Calculated properties

formula & case & theory & result \\
\hline
gaseous Fe(CO)3(PF3)⁻ & doublet, anion of: tricarbonyl(trifluorophosphine)iron & ωB97X-D3(BJ) & Hirshfeld charge on Fe -0.21 e; stockholder (Hirshfeld) charge on each carbon monoxide ligand -0.21 e; PF3 Hirshfeld charge -0.17 e; Hirshfeld Nα − Nβ for the Fe atom 0.87; Hirshfeld spin population on each CO ligand 0.04; Hirshfeld spin population on the trifluorophosphine ligand 0.00 \\
gaseous Fe(CO)4(PF3) & name: tetracarbonyl(trifluorophosphine)iron & ωB97X-D3(BJ) & Hirshfeld charge on Fe -0.13 e; least positive Hirshfeld partial charge among the CO ligands 0.00 e; most positive carbonyl ligand charge (Hirshfeld) 0.05 e; PF3 Hirshfeld charge 0.04 e \\